Calculated properties

We ran PBEsol on a neutral vacancy on the germanium sublattice (V_Ge) (site 4 of 5) in GeC (R3m) (30-atom host supercell) (remark: doubtful: the moment doesn't fit the electron count, so bands are partly filled on this k-mesh) and found that its total spin magnetic moment of the cell is 1.546 μB and its largest single-site spin moment (m_max) is 0.306 μB.